| Formula | Space group | System | Theory | Remark | Result |
|---|---|---|---|---|---|
| lanthanum yttrium lutetium oxide La2YLuO6 | #6 | +1.5% axial strain in the [100] direction | GGA-PBE | doubtful | hole conductivity effective mass (directional harmonic mean) 3.056 mₑ |
| NaMgHCl2 | #10 | - | PBE+D3(BJ) | - | computed E_g^dir 4.531 eV |
| In2GaAlN4 | Cm | +0.8% biaxial strain in the (001) plane | GGA-PBEsol | - | hole conductivity effective mass (directional harmonic mean) 0.270 mₑ; E(ε) − E(0) 1.318 meV per atom; mean in-plane normal stress in the tension-positive convention 2.127 GPa |
| Na2AlBC2 | P-6m2 | at 6 GPa | LAK | - | computed energy gap 0.16 eV |